Calculated properties

RuSbAs (P2_1/c, #14) was studied in hybrid DFT (HSE06), where its calculated least direct gap equals 1.11 eV.